Computed values

HSE06 on r²SCAN geometries gives a Ga atom (bonded to 4 O; 3.98 Å from the defect) at an O vacancy holding one H (charge -1; as H on metal; the missing O was bonded to 1 Ga and 2 Zn; nearest metals Ga at 1.8 Å, Zn at 2.3 Å, Zn at 2.7 Å, In at 3.1 Å and Ga at 3.8 Å) in amorphous InGaZnO4 of low density (4.75 g/cm³) (remark: such values missed their lab check; a learned potential made the glass; metals trap two of the electrons, and in HSE06 such forms are almost never as stable as charge +1) a quadrupole coupling C_Q of ⁷¹Ga of 36.4 MHz.